Q: What does r2SCAN give for Y3RhN (space group Cmcm)?
A: The plasma frequency is 1.47 eV, the rms Fermi velocity is 2.13 ×10⁵ m/s, the resistivity times mean free path is 55.0 ×10⁻¹⁶ Ω m², the lowest plasma frequency is 0.55 eV, the highest plasma frequency is 2.29 eV and the resistivity times mean free path along best axis is 25.6 ×10⁻¹⁶ Ω m².

Q: What does r2SCAN give for BaLa2Pt (space group R3m)?
A: The plasma frequency is 1.67 eV, the rms Fermi velocity is 2.38 ×10⁵ m/s, the resistivity times mean free path is 45.7 ×10⁻¹⁶ Ω m², the lowest plasma frequency is 1.41 eV, the highest plasma frequency is 1.79 eV and the resistivity times mean free path along best axis is 42.6 ×10⁻¹⁶ Ω m².

Q: What does r2SCAN give for Tm3Co11B4 (space group No. 191)?
A: The plasma frequency is 2.80 eV, the rms Fermi velocity is 2.83 ×10⁵ m/s, the resistivity times mean free path is 20.9 ×10⁻¹⁶ Ω m², the lowest plasma frequency is 2.54 eV, the highest plasma frequency is 3.24 eV and the resistivity times mean free path along best axis is 20.5 ×10⁻¹⁶ Ω m².

Task: estimate the r2SCAN result for Y2PtS (space group No. 166).
Answer: plasma frequency 2.88 eV, rms Fermi velocity 3.64 ×10⁵ m/s, resistivity times mean free path 23.6 ×10⁻¹⁶ Ω m², lowest plasma frequency 1.83 eV, highest plasma frequency 3.28 eV and resistivity times mean free path along best axis 18.7 ×10⁻¹⁶ Ω m²

Task: estimate the r2SCAN+rVV10 result for SrRuB (space group P4/nmm).
Answer: plasma frequency 2.78 eV, rms Fermi velocity 3.50 ×10⁵ m/s, resistivity times mean free path 23.3 ×10⁻¹⁶ Ω m², lowest plasma frequency 0.93 eV, highest plasma frequency 3.34 eV and resistivity times mean free path along best axis 16.3 ×10⁻¹⁶ Ω m²

Q: What does r2SCAN give for Th3SnN3 (space group No. 12)?
A: The plasma frequency is 2.30 eV, the rms Fermi velocity is 5.85 ×10⁵ m/s, the resistivity times mean free path is 68.3 ×10⁻¹⁶ Ω m², the lowest plasma frequency is 0.25 eV, the highest plasma frequency is 3.95 eV and the resistivity times mean free path along best axis is 24.4 ×10⁻¹⁶ Ω m².

Q: What does r2SCAN give for La3AgC (space group No. 12)?
A: The plasma frequency is 1.69 eV, the rms Fermi velocity is 2.21 ×10⁵ m/s, the resistivity times mean free path is 41.3 ×10⁻¹⁶ Ω m², the lowest plasma frequency is 1.53 eV, the highest plasma frequency is 1.77 eV and the resistivity times mean free path along best axis is 37.1 ×10⁻¹⁶ Ω m².

Q: What does r2SCAN+rVV10 give for BaFeC (space group No. 129)?
A: The plasma frequency is 1.68 eV, the rms Fermi velocity is 2.00 ×10⁵ m/s, the resistivity times mean free path is 39.9 ×10⁻¹⁶ Ω m², the lowest plasma frequency is 0.95 eV, the highest plasma frequency is 1.94 eV and the resistivity times mean free path along best axis is 30.5 ×10⁻¹⁶ Ω m².

Task: estimate the r2SCAN+rVV10 result for Sr2Ga (space group No. 139).
Answer: plasma frequency 2.93 eV, rms Fermi velocity 5.31 ×10⁵ m/s, resistivity times mean free path 33.3 ×10⁻¹⁶ Ω m², lowest plasma frequency 2.63 eV, highest plasma frequency 3.08 eV and resistivity times mean free path along best axis 29.6 ×10⁻¹⁶ Ω m²

Task: estimate the r2SCAN result for La4PdN2 (space group No. 63).
Answer: plasma frequency 1.58 eV, rms Fermi velocity 2.23 ×10⁵ m/s, resistivity times mean free path 47.9 ×10⁻¹⁶ Ω m², lowest plasma frequency 1.09 eV, highest plasma frequency 2.23 eV and resistivity times mean free path along best axis 25.0 ×10⁻¹⁶ Ω m²

Q: What does r2SCAN give for CaHfZn (space group P4/nmm)?
A: The plasma frequency is 3.26 eV, the rms Fermi velocity is 3.84 ×10⁵ m/s, the resistivity times mean free path is 19.4 ×10⁻¹⁶ Ω m², the lowest plasma frequency is 1.11 eV, the highest plasma frequency is 3.92 eV and the resistivity times mean free path along best axis is 13.6 ×10⁻¹⁶ Ω m².

Q: What does r2SCAN give for MnNiPd6 (space group No. 123)?
A: The plasma frequency is 5.51 eV, the rms Fermi velocity is 4.43 ×10⁵ m/s, the resistivity times mean free path is 9.58 ×10⁻¹⁶ Ω m², the lowest plasma frequency is 5.48 eV, the highest plasma frequency is 5.55 eV and the resistivity times mean free path along best axis is 9.57 ×10⁻¹⁶ Ω m².

Q: What does r2SCAN+rVV10 give for Ba4RhCu (space group No. 10)?
A: The plasma frequency is 1.98 eV, the rms Fermi velocity is 3.46 ×10⁵ m/s, the resistivity times mean free path is 46.2 ×10⁻¹⁶ Ω m², the lowest plasma frequency is 1.71 eV, the highest plasma frequency is 2.12 eV and the resistivity times mean free path along best axis is 40.5 ×10⁻¹⁶ Ω m².

Q: What does r2SCAN+rVV10 give for La2AlTe (space group No. 63)?
A: The plasma frequency is 2.12 eV, the rms Fermi velocity is 3.81 ×10⁵ m/s, the resistivity times mean free path is 44.0 ×10⁻¹⁶ Ω m², the lowest plasma frequency is 0.68 eV, the highest plasma frequency is 2.98 eV and the resistivity times mean free path along best axis is 22.9 ×10⁻¹⁶ Ω m².

Q: What does r2SCAN give for Y2Co7 (space group No. 166)?
A: The plasma frequency is 3.04 eV, the rms Fermi velocity is 2.65 ×10⁵ m/s, the resistivity times mean free path is 17.6 ×10⁻¹⁶ Ω m², the lowest plasma frequency is 2.98 eV, the highest plasma frequency is 3.16 eV and the resistivity times mean free path along best axis is 17.1 ×10⁻¹⁶ Ω m².

Q: What does r2SCAN+rVV10 give for Y3C2 (space group No. 164)?
A: The plasma frequency is 0.65 eV, the rms Fermi velocity is 1.59 ×10⁵ m/s, the resistivity times mean free path is 202 ×10⁻¹⁶ Ω m², the lowest plasma frequency is 0.51 eV, the highest plasma frequency is 0.70 eV and the resistivity times mean free path along best axis is 174 ×10⁻¹⁶ Ω m².

Task: estimate the r2SCAN+rVV10 result for PuSb (space group No. 123).
Answer: plasma frequency 3.99 eV, rms Fermi velocity 3.96 ×10⁵ m/s, resistivity times mean free path 18.7 ×10⁻¹⁶ Ω m², lowest plasma frequency 1.74 eV, highest plasma frequency 6.46 eV and resistivity times mean free path along best axis 10.3 ×10⁻¹⁶ Ω m²

Task: estimate the r2SCAN result for Sc3RhN (space group Cmcm).
Answer: plasma frequency 1.32 eV, rms Fermi velocity 1.89 ×10⁵ m/s, resistivity times mean free path 63.4 ×10⁻¹⁶ Ω m², lowest plasma frequency 1.18 eV, highest plasma frequency 1.51 eV and resistivity times mean free path along best axis 60.1 ×10⁻¹⁶ Ω m²

Q: What does r2SCAN give for Y4C2P (space group No. 63)?
A: The plasma frequency is 0.77 eV, the rms Fermi velocity is 1.89 ×10⁵ m/s, the resistivity times mean free path is 179 ×10⁻¹⁶ Ω m², the lowest plasma frequency is 0.24 eV, the highest plasma frequency is 0.95 eV and the resistivity times mean free path along best axis is 121 ×10⁻¹⁶ Ω m².

Task: estimate the r2SCAN result for NiPd5 (space group No. 65).
Answer: plasma frequency 5.56 eV, rms Fermi velocity 4.40 ×10⁵ m/s, resistivity times mean free path 9.03 ×10⁻¹⁶ Ω m², lowest plasma frequency 5.34 eV, highest plasma frequency 5.82 eV and resistivity times mean free path along best axis 8.21 ×10⁻¹⁶ Ω m²

Q: What does r2SCAN give for SrLa2Ru (space group No. 166)?
A: The plasma frequency is 1.64 eV, the rms Fermi velocity is 2.71 ×10⁵ m/s, the resistivity times mean free path is 52.7 ×10⁻¹⁶ Ω m², the lowest plasma frequency is 1.60 eV, the highest plasma frequency is 1.73 eV and the resistivity times mean free path along best axis is 47.9 ×10⁻¹⁶ Ω m².

Q: What does r2SCAN give for La7Pd2Zn (space group No. 127)?
A: The plasma frequency is 1.94 eV, the rms Fermi velocity is 2.22 ×10⁵ m/s, the resistivity times mean free path is 31.0 ×10⁻¹⁶ Ω m², the lowest plasma frequency is 1.72 eV, the highest plasma frequency is 2.32 eV and the resistivity times mean free path along best axis is 23.1 ×10⁻¹⁶ Ω m².

Q: What does r2SCAN give for Ca4SnAs (space group No. 123)?
A: The plasma frequency is 1.40 eV, the rms Fermi velocity is 3.03 ×10⁵ m/s, the resistivity times mean free path is 82.6 ×10⁻¹⁶ Ω m², the lowest plasma frequency is 1.38 eV, the highest plasma frequency is 1.43 eV and the resistivity times mean free path along best axis is 75.4 ×10⁻¹⁶ Ω m².

Q: What does r2SCAN give for Ca5In2N4 (space group No. 64)?
A: The plasma frequency is 2.20 eV, the rms Fermi velocity is 4.57 ×10⁵ m/s, the resistivity times mean free path is 54.8 ×10⁻¹⁶ Ω m², the lowest plasma frequency is 0.23 eV, the highest plasma frequency is 3.75 eV and the resistivity times mean free path along best axis is 18.8 ×10⁻¹⁶ Ω m².

Task: estimate the r2SCAN result for Sr2Al (space group No. 12).
Answer: plasma frequency 1.49 eV, rms Fermi velocity 2.76 ×10⁵ m/s, resistivity times mean free path 66.3 ×10⁻¹⁶ Ω m², lowest plasma frequency 1.21 eV, highest plasma frequency 1.81 eV and resistivity times mean free path along best axis 49.4 ×10⁻¹⁶ Ω m²

Q: What does r2SCAN give for BaCa2Ag (space group No. 123)?
A: The plasma frequency is 2.79 eV, the rms Fermi velocity is 4.97 ×10⁵ m/s, the resistivity times mean free path is 37.7 ×10⁻¹⁶ Ω m², the lowest plasma frequency is 0.81 eV, the highest plasma frequency is 3.37 eV and the resistivity times mean free path along best axis is 26.8 ×10⁻¹⁶ Ω m².

Q: What does r2SCAN give for Sr5Ca7 (space group No. 25)?
A: The plasma frequency is 0.82 eV, the rms Fermi velocity is 1.93 ×10⁵ m/s, the resistivity times mean free path is 161 ×10⁻¹⁶ Ω m², the lowest plasma frequency is 0.75 eV, the highest plasma frequency is 0.90 eV and the resistivity times mean free path along best axis is 132 ×10⁻¹⁶ Ω m².

Q: What does r2SCAN give for SrCa2Al2 (space group C2/m)?
A: The plasma frequency is 2.05 eV, the rms Fermi velocity is 2.88 ×10⁵ m/s, the resistivity times mean free path is 36.5 ×10⁻¹⁶ Ω m², the lowest plasma frequency is 1.90 eV, the highest plasma frequency is 2.23 eV and the resistivity times mean free path along best axis is 31.9 ×10⁻¹⁶ Ω m².

Task: estimate the r2SCAN result for FeNiRh4In2 (space group No. 123).
Answer: plasma frequency 4.05 eV, rms Fermi velocity 6.18 ×10⁵ m/s, resistivity times mean free path 25.5 ×10⁻¹⁶ Ω m², lowest plasma frequency 3.95 eV, highest plasma frequency 4.10 eV and resistivity times mean free path along best axis 23.6 ×10⁻¹⁶ Ω m²

Task: estimate the r2SCAN result for Zr4CS (space group No. 12).
Answer: plasma frequency 2.17 eV, rms Fermi velocity 2.99 ×10⁵ m/s, resistivity times mean free path 33.4 ×10⁻¹⁶ Ω m², lowest plasma frequency 1.88 eV, highest plasma frequency 2.52 eV and resistivity times mean free path along best axis 25.1 ×10⁻¹⁶ Ω m²

Q: What does r2SCAN+rVV10 give for Ba2Zn2I (space group No. 166)?
A: The plasma frequency is 2.65 eV, the rms Fermi velocity is 3.67 ×10⁵ m/s, the resistivity times mean free path is 30.7 ×10⁻¹⁶ Ω m², the lowest plasma frequency is 0.71 eV, the highest plasma frequency is 3.21 eV and the resistivity times mean free path along best axis is 21.6 ×10⁻¹⁶ Ω m².

Task: estimate the r2SCAN result for LaY3Ru (space group P-1).
Answer: plasma frequency 1.51 eV, rms Fermi velocity 1.78 ×10⁵ m/s, resistivity times mean free path 41.8 ×10⁻¹⁶ Ω m², lowest plasma frequency 1.35 eV, highest plasma frequency 1.69 eV and resistivity times mean free path along best axis 33.8 ×10⁻¹⁶ Ω m²